Simulation summary

formula; symmetry; functional; result; experimental value
Sc2SnO5; Cc; r2SCAN+rVV10; "density 4.93 g/cm³; energy above competing phases 60 meV/atom; cohesive energy 6.39 eV/atom"; -
CuMn2Te2; P4mm; r2SCAN; "density 6.39 g/cm³; energy above competing phases 221 meV/atom; cohesive energy 3.24 eV/atom; states at Fermi level 0.28 per eV per atom"; -
monoclinic antimony arsenide (SbAs); No. 12; r2SCAN+rVV10; "density 5.97 g/cm³; energy above competing phases 27 meV/atom; cohesive energy 2.90 eV/atom; states at Fermi level 0.05 per eV per atom"; SbAs (allemontite, R-3m): density = 6 g/cm³
trigonal cupric sulfide (CuS); No. 164; r2SCAN+rVV10; "density 4.79 g/cm³; cohesive energy 3.89 eV/atom; states at Fermi level 0.552 per eV per atom"; "CuS (P63/mmc): cohesive energy = 668 kJ/mol (heats of formation); CuS (hexagonal, P63/mmc): density = 4.6 g/cm³ (298 K)"